Calculations on C migration by the interstitial mechanism in TiSi2 in Fddd (with a the shortest axis and c the longest) with r2SCAN+rVV10 on rescaled r2SCAN geometries (remark: not checked against measurements) yield a migration energy Em along [100] excluding zero-point energy of 1.04 eV and a ZPE-corrected migration barrier in the [100] direction (ZPE from r2SCAN) of 1.01 eV.

With RPBE on rescaled r2SCAN geometries, we obtain for Cl migration by the interstitial mechanism in NiSi in Pnma (at rest Cl takes a site of Si and pushes that atom out) (remark: not checked against measurements; the small cell strains the interstitial, raising its energy; the small cell strains the saddle, raising its energy; an unconverged hop may be higher; a lower path may have been missed; reaching this path from the most stable site may cost more) a migration energy Em along [100] excluding zero-point energy of 1.45 eV and a ZPE-corrected migration barrier in the [100] direction (ZPE from r2SCAN) of 1.47 eV.